Simulation summary

restructured amorphous SiO<sub>2</sub> surface bearing free OH groups following uptake of 1.4 HF per nm², simulation cell with a 1.45 nm² cross-section parallel to the surface; HSE06//r2SCAN+rVV10 (remark: a rebuilt layer, which a real surface needn't reach; one patch of a glass that a learned potential made); shift of the vacuum level from the unmodified surface, relative to the potential deep in the slab 0.07 eV